Calculated properties

Compound & System & Functional & Si-As Wiberg bond order (bond to the leaving group) & Intrinsic atomic orbital charge on the central Si [e] & Intrinsic atomic orbital charge on the leaving As [e] \\
\hline
third transition state in the aqueous cleavage of the Si-As bond of SiF3-AsH2 (a cluster model of arsenic-doped silicon) by water & 3 further explicit waters, in pure water, associative path; at this point: Si-As breaks and 2 H transfers & ωB97M-V/SMD//B3LYP-D4 & 0.65 & 1.85 & -0.01 \\